r²SCAN+rVV10 gives CrBaSe2 in P4/nmm a principal EFG component V_zz at the Ba site of 1.89 ×10²¹ V/m², an EFG asymmetry parameter η at the Ba site of 0.00, a size of the Ba NMR quadrupolar coupling C_Q of 10.8 MHz, a frequency of the uppermost Ba NQR line of 5.39 MHz, a principal EFG component V_zz at the Cr site of -3.21 ×10²¹ V/m² and an EFG asymmetry parameter η at the Cr site of 0.00.
DFT-r2SCAN predicts that ZnRuMnV in F-43m has a mean Bader charge on vanadium atoms of 0.91 e, a mean Bader charge on manganese atoms of 0.22 e, a mean Bader charge on ruthenium atoms of -1.09 e and a mean Bader charge on zinc atoms of -0.04 e.
DFT-r2SCAN predicts that AlInAu2Sr in P4/nmm has an Im ε_inter at ħω = 3 eV of 4.3 and an Im ε_inter at ħω = 5 eV of 5.2.
r²SCAN+rVV10 predicts that InNaTe2 in I4/mcm has an electron effective mass of 0.26 m₀.
r²SCAN+rVV10 predicts that C14H30N2O14 in P-1 has a modulus of rigidity of 7.7 GPa, a Young's modulus E of 20.7 GPa, a Poisson ratio (ν) of 0.34, a density ρ of 1.59 g/cm3, a bulk modulus −V(∂P/∂V) of 18.2 GPa and a universal anisotropy of 3.6.
r²SCAN+rVV10 gives MnCd2MgTe4 in Pmm2 a mean Bader basin volume V_Bader of Mg of 7.6 Å3, a mean Bader basin volume V_Bader of Cd of 24.3 Å3, a mean Bader basin volume V_Bader of Mn of 17.4 Å3 and a mean Bader basin volume V_Bader of Te of 48.3 Å3.
DFT-r2SCAN gives W3CuY4Ba8O24 in I4/mmm a W–O nearest-neighbor distance of 1.90 angstrom, a Cu–O nearest-neighbor distance of 2.03 angstrom, an Y–O nearest-neighbor distance of 2.10 angstrom and a Ba–O nearest-neighbor distance of 2.76 angstrom.
r²SCAN+U predicts that VCrO4-III has a principal EFG component V_zz at the Cr site of -1.59 ×10²¹ V/m², an EFG asymmetry parameter η at the Cr site of 0.79, a size of the Cr NMR quadrupolar coupling C_Q of 5.75 MHz, a frequency of the uppermost Cr NQR line of 3.16 MHz, a principal EFG component V_zz at the V site of 1.95 ×10²¹ V/m² and an EFG asymmetry parameter η at the V site of 0.08.
r²SCAN+U predicts that CrKAs2O7 in P-1 has a principal EFG component V_zz at the Cr site of 1.48 ×10²¹ V/m², an EFG asymmetry parameter η at the Cr site of 0.18, a size of the Cr NMR quadrupolar coupling C_Q of 5.38 MHz and a frequency of the uppermost Cr NQR line of 2.70 MHz.
r²SCAN+rVV10 gives Y2LaTl3S6 in C2/m an electron effective mass of 1.20 m₀.
r²SCAN+rVV10 predicts that Ba7Te5Se in Cmcm has a Ba–Te nearest-neighbor distance of 3.39 angstrom and a Ba–Se nearest-neighbor distance of 3.42 angstrom.
r²SCAN+rVV10 predicts that Cs2GeI2Br2 in I4/mmm has an energy above the convex hull of 54 meV atom⁻¹, a cohesive energy of 2.92 eV/atom, a density ρ of 4.13 g/cm3 and an energy of formation including the spin-orbit interaction of -1.270 eV/atom.
GW (G₀W₀@r²SCAN) gives Al4Y2Sr6O15 in C2 a theoretical minimum direct band gap of 6.79 eV, a Z(VBM) of 0.78, a spectral weight of the quasiparticle peak at the CBM of 0.85, a theoretical E_gap with SO coupling of 6.64 eV and a theoretical SOC-corrected minimum direct gap of 6.79 eV.
r²SCAN+rVV10 gives NaKCsSb in P-3m1 a heat of formation of -0.58 eV/atom.
r²SCAN+rVV10 predicts that SnTlCsSe2 in C2/m has an E(VB) − E(VB−1) of 0.34 eV.
r²SCAN shifted to the HSE06 gap predicts that IrNa2TeO6 in R3 has a n(E ⊥ c) at 589 nm of 2.24 and a c-axis refractive index at 589 nm of 1.82.